We ran PBEsol on V<sub>3</sub>CrFe<sub>10</sub> [#38] and found that its formation energy is -0.07 eV/atom.

When MnAl<sub>3</sub> [#136] is calculated with PET-OMat-S (machine-learned potential), the formation energy is -0.22 eV/atom. As measured, MnAl3 (phase not stated) has a formation enthalpy of -15.3 kcal/mol (298 K).

When Sr<sub>3</sub>Mg<sub>2</sub>Cu<sub>2</sub>As<sub>4</sub> [#164] is calculated with rSCAN (remark: doubtful: it includes the strain energy of another functional's geometry), the formation energy is -1.03 eV/atom.

We ran HSE06 on LaBiO2Se [P21/m] and found that its formation energy is -2.07 eV/atom.

We ran PBEsol on AgSn<sub>4</sub> [#125] and found that its formation energy is -0.03 eV/atom.

We ran r2SCAN on EuHg [#221] and found that its formation energy is -0.64 eV/atom.

When Co<sub>2</sub>Ge [#62] is calculated with SOGGA (remark: doubtful: it includes the strain energy of another functional's geometry), the formation energy is -0.26 eV/atom.

We ran PBEsol on HfZr<sub>2</sub>Ti<sub>5</sub>N<sub>8</sub> [#160] and found that its formation energy is -1.88 eV/atom.

When Ti<sub>3</sub>Co<sub>4</sub>Ge<sub>4</sub> [#71] is calculated with r2SCAN, the formation energy is -0.46 eV/atom.

We ran PBEsol on ordered Sn<sub>0.6</sub>Si<sub>0.3</sub>Ge<sub>0.1</sub> [#44] and found that its formation energy is 0.12 eV/atom.

We ran optPBE-vdW on IrRu<sub>8</sub> [#139] (remark: doubtful: it includes the strain energy of another functional's geometry) and found that its formation energy is 0.09 eV/atom.

We ran r2SCAN on Ti<sub>4</sub>NiZn [#123] and found that its formation energy is -0.25 eV/atom.

When Ba<sub>2</sub>Pt<sub>2</sub>Al [#166] is calculated with r2SCAN, the formation energy is -0.85 eV/atom.

When Ca<sub>2</sub>HfIr<sub>3</sub> [#194] is calculated with OFR2 (remark: doubtful: it includes the strain energy of another functional's geometry), the formation energy is -0.64 eV/atom.

When AuAg2 [Immm] is calculated with PBEsol, the formation energy is -0.05 eV/atom.

We ran SevenNet-l3i5 (machine-learned potential) on Sr<sub>2</sub>Mn<sub>4</sub>SiGe<sub>3</sub> [#38] (remark: doubtful: it relaxed to a cell whose proportions differ from the given one's by over 8%) and found that its formation energy is -0.34 eV/atom.

We ran PBEsol on Ti<sub>2</sub>CSb [#166] and found that its formation energy is -0.74 eV/atom.

We ran PBEsol on Ni<sub>2</sub>Ag<sub>2</sub>In<sub>5</sub>Bi [#156] and found that its formation energy is -0.01 eV/atom.

We ran PBEsol on YSc<sub>4</sub>In<sub>2</sub>N<sub>7</sub> [#12] and found that its formation energy is -1.37 eV/atom.

We ran r2SCAN on SrMo<sub>6</sub>S<sub>8</sub> [#148] and found that its formation energy is -1.06 eV/atom.

When Cu<sub>4</sub>Sn<sub>2</sub>Te<sub>5</sub>S [#1] is calculated with SevenNet-0 (machine-learned potential), the formation energy is -0.19 eV/atom.

We ran SevenNet-0 (machine-learned potential) on Zr2Ni3CuGa2 [P3m1] and found that its formation energy is -0.53 eV/atom.

We ran HSE06 on La<sub>9</sub>Ga<sub>4</sub> [#87] (remark: doubtful: it includes the strain energy of another functional's geometry) and found that its formation energy is -0.46 eV/atom.

We ran r2SCAN on Cs<sub>2</sub>LiAlH<sub>6</sub> [#225] and found that its formation energy is -0.30 eV/atom.